Calculated properties

Formula; Space group; Case; Theory; Remark; Result
TiTa2Ru5Al2; P4/mmm; -; r²SCAN+rVV10; doubtful: it includes the strain energy of another functional's geometry; heat of formation -0.70 eV per atom
trigonal Cu3In2; P-3m1; neutral point defect v_In, Cu-rich environment, 45 atoms per supercell; DFT (r2SCAN); doubtful; ΔEf 1.20 eV
cubic Ti6CSb2(111); Fm-3m; slab thickness = 19.1 Å; r²SCAN+D3(BJ)+SOC; doubtful: it includes the strain energy of another functional's geometry; surface energy σ 1.83 J m⁻²
monoclinic PtNiSb4(110); P2/m; slab thickness = 9.5 Å; WC; -; theoretical band gap 0.00 eV
WIr2Ga; -; (110)-oriented film, ~10 Å thick; DFT-LDA; -; D(E) averaged from about 0.2 eV below to about 0.2 eV above EF 0.642 states/eV per atom
tetragonal InGa3P2Sb2; P-4m2; neutral point defect P_In, relative to the pure elements, supercell of 32 atoms; DFT-LDA; doubtful: it includes the strain energy of another functional's geometry; ΔEf 2.28 eV
monoclinic Ga2Al3BAs6; Pm; neutral point defect v_Al (site 2 of 3), relative to the pure elements, supercell of 24 atoms; MS-PBEl; doubtful: it includes the strain energy of another functional's geometry; ΔEf 3.45 eV
tetragonal NiCo2S4; I4_1/amd; -; DFT (r2SCAN); -; D(E) averaged from about 0.4 eV below to about 0.4 eV above EF 0.542 states/eV per atom
Sc3GeS2; P-3m1; (11-20) surface, 7.4 Å film; DFT (PBEsol); -; theoretical band gap 0.00 eV
monoclinic ordered NbAs0.25P0.75; Pm; point defect Ge_As (site 2 of 2), sublattice concentration 1/4; hybrid DFT (HSE06); doubtful: it includes the strain energy of another functional's geometry; substitution energy E_sub 1.25 eV
TiNiAl6; C2; -; DFT (r2SCAN); -; "cell length a 8.828 Å; cell length b 11.62 Å; lattice parameter c 7.652 Å; ρ 3.777 g/cm³; avg. NN distance rNN 2.677 Å; β (conventional cell) 115.5 deg"
tetragonal Co2ZnGe(110); P4/mmm; slab thickness = 6.0 Å; hybrid DFT (HSE06); -; D(E) averaged from about 0.2 eV below to about 0.2 eV above EF 0.412 states/eV per atom
HfO2; P42/nmc; (100) surface, 8.9 Å film; PBE0@PBE; doubtful: the cell's symmetry or starting geometry may have kept it from a lower structure; ionization potential (IP) 6.64 eV
orthorhombic Ba2MgPd4In3; C222; point defect Sr_Ba, sublattice concentration 1/6; DFT (PBEsol); -; D(E) averaged from about 0.4 eV below to about 0.4 eV above EF 0.528 states/eV per atom
tetragonal Ta2Co(100); I4/mcm; slab thickness = 12.1 Å; DFT (PBEsol); -; surface energy σ 3.23 J m⁻²
tetragonal LaPdSi; I4_1md; -; DFT (PBEsol); -; lowest zone-center optical phonon frequency (negative if imaginary) 72.29 1/cm